Cu2S, (001)-oriented slab, about 8 Å thick, with Au for the outermost Cu by hybrid DFT (HSE06) → ionization energy 5.1 eV
ordered Sc0.8In0.2N in I4/mmm, (110) face, 4.5 Å film by DFT-PBE → surface energy σ 1.0 J/m^2
BiSbSe3 in C2/m, nanosheet, 1 layer by hybrid DFT (HSE06) → ionization energy 6.1 eV
FeSi-type CoGe, zinc-for-germanium substitution (ZnGe), 1 in 16 by DFT-PBEsol → calculated energy gap between occupied and unoccupied states 0.000 eV